Crystal & Case & Method & Remark & Result \\
\hline
reaction NH$_{3}$* + Cl* → NH$_{2}$* + HCl* on Mo(110) precovered with 5.3 Cl per nm² & simulation cell of 1.12 nm² in the surface plane & harmonic transition-state theory on RPBE//rev-vdW-DF2 & an adsorbed state may be short-lived & log₁₀(k_−1/s⁻¹), reverse step, per site with θ = 1 for each reacting adsorbate, T = 300 °C 11.2 \\
splitting of chemisorbed SiBr$_{3}$N(CH$_{3}$)$_{2}$ into adsorbed SiBr$_{2}$N(CH$_{3}$)$_{2}$ and a bromine adatom on Si-terminated MoSi$_{2}$(112) with the tetragonal structure & - & harmonic transition-state theory on RPBE//rev-vdW-DF2 & - & log₁₀(k_−1/s⁻¹), reverse step, per site with θ = 1 for each reacting adsorbate, T = 300 °C -5.4; log10 of the reactive sticking probability at 300 °C -16.0 \\
the reaction Rh(C2H4)2* → Rh(C2H4)* + C2H4* on Rh(211) & - & harmonic transition-state theory on optB88-vdW//rev-vdW-DF2 & the same calculation in rev-vdW-DF2 missed its lab check on barriers; the barrier may be too low, as DFT didn't follow the whole path; an earlier saddle may be higher & log₁₀(k_−1/s⁻¹), reverse step, per site with θ = 1 for each reacting adsorbate, T = 300 °C 4.9 \\
reaction Ti(CH3CH(CH3)O)3* → Ti(CH3CH(CH3)O)2* + CH3CH(CH3)O* on Si-terminated C49-TiSi2(021) (axes a < c < b) & - & harmonic transition-state theory on optB88-vdW//rev-vdW-DF2 & the same calculation in rev-vdW-DF2 missed its lab check on barriers; the surface itself rearranges & log₁₀(k_−1/s⁻¹), reverse step, per site with θ = 1 for each reacting adsorbate, T = 300 °C 4.3 \\
the reaction BHN(C(CH3)(NCH3))(CH3)* → Me-amd* + BH* on Ru(10-15) & Me-amd: N,N'-dimethylacetamidinate & harmonic transition-state theory on RPBE//rev-vdW-DF2 & the barrier may be far too high, as the path may not begin at the reactant's lowest pose & log₁₀(k_−1/s⁻¹), reverse step, per site with θ = 1 for each reacting adsorbate, T = 300 °C 5.1 \\
O$_{2}$* → 2 O* on acac-precovered Ir(111) (1.9 acac/nm²) & 1.61 nm² cell, acac: acetylacetonate & harmonic transition-state theory on RPBE//rev-vdW-DF2 & the barrier may be too high, as the path starts above the reactants' lowest state & log₁₀(k_−1/s⁻¹), reverse step, per site with θ = 1 for each reacting adsorbate, T = 300 °C -7.8 \\